Calculated properties

Q: What does r2SCAN+rVV10 give for SrCaSb2As2 in Pm, monoclinic (remark: metallic, and in good metals electrons carry most of the heat)?
A: The B/G ratio is 1.65, the longitudinal sound velocity vL is 3.87 km s⁻¹, the transverse speed of sound is 2.24 km s⁻¹, the Debye sound velocity vD is 2.49 km s⁻¹, the TD is 246 K and the minimum phonon thermal conductivity is 0.51 W/(m·K).

Q: What does r²SCAN give for Ca4SnS5 in I4?
A: The electron effective mass in the ab plane is 0.51 mₑ and the electron effective mass along the c axis is 0.42 mₑ.

Q: What does r²SCAN give for the V-Zn compound VZn2 in I4/mmm, tetragonal?
A: The largest magnetic moment from the spin density integrated over an atomic sphere is 1.62 Bohr magnetons.

Q: What does r²SCAN give for CsRbGa2As2O7 in Imm2, orthorhombic?
A: The minimum arsenic–oxygen bond distance d_min is 1.76 Å, the minimum gallium–oxygen bond distance d_min is 1.81 Å, the minimum rubidium–oxygen bond distance d_min is 2.86 Å and the minimum cesium–oxygen bond distance d_min is 3.19 Å.

Q: What does r²SCAN give for Ca2YbTaO6 (calcium ytterbium tantalum oxide) in Pc, monoclinic?
A: The V/N is 12.9 Å3/atom.

Task: estimate the r²SCAN result for La2Ag2GeSi in P3m1, trigonal.
Answer: elastic stiffness constant C11 157 GPa, elastic stiffness constant C12 56.9 GPa, elastic stiffness constant C13 49.5 GPa, elastic stiffness constant C33 91.9 GPa, elastic stiffness constant C44 43.4 GPa and elastic stiffness constant C14 1.4 GPa

Task: estimate the r2SCAN+rVV10 result for C14H10ClN3Pd in C2/c, monoclinic.
Answer: ⟨q_Bader⟩(Pd) 0.80 e, ⟨q_Bader⟩(C) 0.20 e, ⟨q_Bader⟩(N) -1.24 e, ⟨q_Bader⟩(H) 0.08 e and ⟨q_Bader⟩(Cl) -0.64 e

Q: What does r²SCAN give for tetragonal ADA (ammonium dihydrogen arsenate)?
A: The electron effective mass in the ab plane is 0.51 mₑ and the electron effective mass along the c axis is 0.61 mₑ.

Task: estimate the r2SCAN+rVV10 result for CaMg5Sb4 (calcium magnesium antimonide) in P-3m1, trigonal.
Answer: V/N 27.0 Å3/atom

Q: What does r2SCAN+U give for CuMnAsO6 in P-31c, trigonal?
A: The shear modulus of elasticity is 89.7 GPa, the Young modulus is 230 GPa, the lateral contraction ratio ν is 0.28, the calculated density is 5.65 g/cm^3, the inverse volume compressibility is 172 GPa and the elastic anisotropy (universal index) is 0.52.

Q: What does r2SCAN+U give for Mn2TiF8 in C2/m?
A: The V/N is 12.1 Å3/atom.

Task: estimate the r²SCAN result for AlB (aluminum boride) in R3m, rhombohedral.
Answer: elastic stiffness constant C11 359 GPa, elastic stiffness constant C12 42.0 GPa, elastic stiffness constant C13 48.9 GPa, elastic stiffness constant C33 255 GPa, elastic stiffness constant C44 35.4 GPa and elastic stiffness constant C14 -10.6 GPa